| Crystal | Space group | Functional | Result |
|---|---|---|---|
| Ba₂CmReO₆ | Fm3̄m, cubic | r2SCAN | 5d orbital population per Re atom (occupied states) 4.3; mean energy of the filled rhenium 5d states measured from the Fermi level -4.90 eV; 2p orbital population per O atom (occupied states) 5.0; mean energy of the filled oxygen 2p states measured from the Fermi level -4.46 eV |
| In6Sn5 | C2/m | r2SCAN | 5s orbital population per In atom (occupied states) 1.3; mean energy of the filled indium 5s states measured from the Fermi level -4.91 eV; 5p orbital population per In atom (occupied states) 1.8; mean energy of the filled indium 5p states measured from the Fermi level -3.61 eV; 5s orbital population per Sn atom (occupied states) 1.5; mean energy of the filled tin 5s states measured from the Fermi level -6.80 eV |
| Ba4PtTi3O12 | P3m1 | r2SCAN | 5p orbital population per Ba atom (occupied states) 5.9; occupied Ba 5p band center relative to the valence band maximum -11.26 eV; 5d orbital population per Pt atom (occupied states) 7.6; occupied Pt 5d band center relative to the valence band maximum -4.13 eV; 3d orbital population per Ti atom (occupied states) 2.0; occupied Ti 3d band center relative to the valence band maximum -3.93 eV |
| PdNi₃Zr₂HfAs₄ | Pm, monoclinic | r2SCAN | 4d orbital population per Pd atom (occupied states) 9.2; mean energy of the filled palladium 4d states measured from the Fermi level -3.91 eV; 4s orbital population per As atom (occupied states) 1.5; mean energy of the filled arsenic 4s states measured from the Fermi level -12.18 eV; 4p orbital population per As atom (occupied states) 3.8; mean energy of the filled arsenic 4p states measured from the Fermi level -4.33 eV |
| VNp₃Li₄Se₈ | R3̄m, rhombohedral | r2SCAN | 6d orbital population per Np atom (occupied states) 2.1; 5f orbital population per Np atom (occupied states) 4.1; mean energy of the filled neptunium 5f states measured from the Fermi level -0.85 eV; 3d orbital population per V atom (occupied states) 3.7; mean energy of the filled vanadium 3d states measured from the Fermi level -1.03 eV; 4p orbital population per Se atom (occupied states) 4.7 |
| Zn₅CuTi₆ | Cmmm, orthorhombic | r2SCAN | 3d orbital population per Ti atom (occupied states) 3.1; mean energy of the filled titanium 3d states measured from the Fermi level -1.60 eV; 3d orbital population per Cu atom (occupied states) 9.7; mean energy of the filled copper 3d states measured from the Fermi level -3.34 eV; 3d orbital population per Zn atom (occupied states) 9.9; mean energy of the filled zinc 3d states measured from the Fermi level -7.43 eV |
| V₂Sc₄O₉ | P3̄c1, trigonal | r2SCAN+U | 3d orbital population per Sc atom (occupied states) 1.2; occupied Sc 3d band center relative to the valence band maximum -4.32 eV; 3d orbital population per V atom (occupied states) 3.1; occupied V 3d band center relative to the valence band maximum -2.22 eV; 2p orbital population per O atom (occupied states) 5.0; occupied O 2p band center relative to the valence band maximum -3.85 eV |
| CuMg₄La₅ | P4/mmm, tetragonal | r2SCAN | 5d orbital population per La atom (occupied states) 2.7; mean energy of the filled lanthanum 5d states measured from the Fermi level -1.23 eV; 4f orbital population per La atom (occupied states) 0.1; mean energy of the filled lanthanum 4f states measured from the Fermi level -0.79 eV; 3d orbital population per Cu atom (occupied states) 9.7; mean energy of the filled copper 3d states measured from the Fermi level -2.95 eV |
| Ru₃V₂Ti | P4/mmm, tetragonal | r2SCAN | 3d orbital population per Ti atom (occupied states) 2.8; mean energy of the filled titanium 3d states measured from the Fermi level -3.01 eV; 3d orbital population per V atom (occupied states) 3.8; mean energy of the filled vanadium 3d states measured from the Fermi level -2.75 eV; 4d orbital population per Ru atom (occupied states) 7.3; mean energy of the filled ruthenium 4d states measured from the Fermi level -3.49 eV |
| MoTiNiO₆ | P4₂nm, tetragonal | r2SCAN+U | 3d orbital population per Ni atom (occupied states) 8.2; occupied Ni 3d band center relative to the valence band maximum -2.58 eV; 3d orbital population per Ti atom (occupied states) 1.8; occupied Ti 3d band center relative to the valence band maximum -3.61 eV; 4d orbital population per Mo atom (occupied states) 3.2; occupied Mo 4d band center relative to the valence band maximum -4.72 eV |
| InLa₁₂Ge₅ | Immm, orthorhombic | r2SCAN | 5d orbital population per La atom (occupied states) 2.1; mean energy of the filled lanthanum 5d states measured from the Fermi level -1.39 eV; 4f orbital population per La atom (occupied states) 0.1; mean energy of the filled lanthanum 4f states measured from the Fermi level -1.14 eV; 5s orbital population per In atom (occupied states) 1.2; mean energy of the filled indium 5s states measured from the Fermi level -5.15 eV |
| GaNi₁₅Sb₄ | P4/mmm, tetragonal | r2SCAN | 3d orbital population per Ni atom (occupied states) 8.9; mean energy of the filled nickel 3d states measured from the Fermi level -2.05 eV; 4s orbital population per Ga atom (occupied states) 1.3; mean energy of the filled gallium 4s states measured from the Fermi level -7.55 eV; 4p orbital population per Ga atom (occupied states) 2.5; mean energy of the filled gallium 4p states measured from the Fermi level -4.32 eV |
| KBr·H₂O | Pmma, orthorhombic | r2SCAN+rVV10 | 3p orbital population per K atom (occupied states) 6.0; occupied K 3p band center relative to the valence band maximum -11.20 eV; 2p orbital population per O atom (occupied states) 5.1; occupied O 2p band center relative to the valence band maximum -3.55 eV; 1s orbital population per H atom (occupied states) 0.4; occupied H 1s band center relative to the valence band maximum -6.37 eV |
| Zn₂Co₂La₅ | Cmce, orthorhombic | r2SCAN | 5d orbital population per La atom (occupied states) 2.5; mean energy of the filled lanthanum 5d states measured from the Fermi level -1.52 eV; 4f orbital population per La atom (occupied states) 0.2; mean energy of the filled lanthanum 4f states measured from the Fermi level -1.13 eV; 3d orbital population per Co atom (occupied states) 7.9; mean energy of the filled cobalt 3d states measured from the Fermi level -1.42 eV |
| Tm2AlSi2 | Immm | r2SCAN | 5d orbital population per Tm atom (occupied states) 2.3; mean energy of the filled thulium 5d states measured from the Fermi level -2.20 eV; 3p orbital population per Al atom (occupied states) 2.2; mean energy of the filled aluminum 3p states measured from the Fermi level -3.55 eV; 3p orbital population per Si atom (occupied states) 3.0; mean energy of the filled silicon 3p states measured from the Fermi level -3.13 eV |
| Ti₅La₄Si₄O₂₂ | C2/m, monoclinic | r2SCAN+U | 3p orbital population per Si atom (occupied states) 0.9; occupied Si 3p band center relative to the valence band maximum -7.60 eV; 2p orbital population per O atom (occupied states) 5.0; occupied O 2p band center relative to the valence band maximum -5.58 eV |